- δ-WN (P-6m2), (11-20) surface, 7.1 Å film: GGA-PBEsol mean distance to the closest neighbouring atom 2.123 Å, slab thickness between the outermost nuclei 5.551 Å, min. internuclear distance 2.086 Å
- Ta, (111)-cut slab, approximately 10 Å thick, with Fe on the outermost Ta sites: GGA-PBE mean distance to the closest neighbouring atom 2.640 Å, geometric thickness (center to center of the outermost atoms) 8.473 Å, distance from a substituted site to the nearest host atom in the film 2.347 Å